Simulation summary

fluorite-type lanthanum dihydride, (1 1 0)-oriented surface, slab thickness = 7.9 Å by PBEsol → E_surf 0.9 J/m^2
TiCu (P-6m2), (11-20) surface, 8.1 Å film by EAM (force field) → E_surf 1.7 J/m^2
CuAl4 (Immm), (1 1 0)-oriented surface, slab thickness = 9.0 Å by PBEsol → E_surf 0.9 J/m^2
niobium dioxide (C2/m), (1 0 0)-oriented surface, slab thickness = 6.1 Å by PBEsol → E_surf 1.4 J/m^2
yttrium hexaboride (Pm-3m), (1 1 1)-oriented surface, slab thickness = 7.0 Å by PET-OMat-S (machine-learned potential) → E_surf 1.4 J/m^2
NiCu3 (C2/m), (0 1 0)-oriented surface, slab thickness = 5.0 Å by LDA (remark: doubtful: it includes the strain energy of another functional's geometry) → E_surf 2.3 J/m^2
rock-salt ZnO (Fm-3m), (001) surface, 4.3 Å film by PBE → E_surf 0.6 J/m^2
costibite cobalt antimony sulfide, (1 0 0)-oriented surface, slab thickness = 5.4 Å by PBEsol → E_surf 1.3 J/m^2
WMo2 (P-3m1), (10-10) surface, 3.8 Å film by PET-MAD-S 1.6 (machine-learned potential) → E_surf 3.2 J/m^2
TiVWN3 (Amm2), (0 1 0)-oriented surface, slab thickness = 7.1 Å by PET-MAD-S 1.6 (machine-learned potential) → E_surf 3.1 J/m^2
Sr2CuO4 (I4/mmm), (001) surface, 18.1 Å film by r²SCAN (remark: doubtful: it includes the strain energy of another functional's geometry) → E_surf 0.6 J/m^2
CoNiSi2 (P2_1), (0 0 1)-oriented surface, slab thickness = 8.9 Å by PET-OMat-S (machine-learned potential) → E_surf 1.2 J/m^2
BaYAs (I4/mmm), (1 0 0)-oriented surface, slab thickness = 8.9 Å by PBE → E_surf 0.1 J/m^2
Sc2InN3 (P-3m1), (10-10)-oriented surface, slab thickness = 8.4 Å by PBEsol → E_surf 2.9 J/m^2
rutile chromium dioxide (P4_2/mnm), (1 0 0)-oriented surface, slab thickness = 8.8 Å by PBEsol → E_surf 1.2 J/m^2
SnPbSi4Ge6 (Cm), (010) surface, 12.2 Å film by r²SCAN (remark: doubtful: it includes the strain energy of another functional's geometry) → E_surf 1.2 J/m^2
TiMo (Cmmm), (1 0 0)-oriented surface, slab thickness = 7.9 Å by LDA → E_surf 3.0 J/m^2
Pt3Au (Pm-3m), (1 1 1)-oriented surface, slab thickness = 11.6 Å by EAM (force field) → E_surf 1.7 J/m^2
InGaAl2P4 (Cm), (0 1 0)-oriented surface, slab thickness = 5.9 Å by PET-OMat-S (machine-learned potential) → E_surf 0.8 J/m^2
YSc4N5 (C2/m), (1 0 0)-oriented surface, slab thickness = 9.4 Å by MACE-MPA-0 (machine-learned potential) → E_surf 2.5 J/m^2
In4NPAs2 (Cm), (0 1 0)-oriented surface, slab thickness = 6.2 Å by r²SCAN (remark: doubtful: it includes the strain energy of another functional's geometry) → E_surf 0.7 J/m^2
monoclinic hafnia (P2_1/c), (0 1 0)-oriented surface, slab thickness = 5.2 Å by r²SCAN → E_surf 2.8 J/m^2
wurtzite indium phosphide (P6_3mc), (11-20)-oriented surface, slab thickness = 8.3 Å by Vashishta (force field) → E_surf 0.5 J/m^2; vs observed: InP (F-43m): surface energy = 0.86 J/m² (single crystal, (110) face, indentation bend fracture)
ordered Hf0.5Zr0.5O2 (Pmmn), (0 1 0)-oriented surface, slab thickness = 7.1 Å by BLYP (remark: doubtful: it includes the strain energy of another functional's geometry) → E_surf 0.8 J/m^2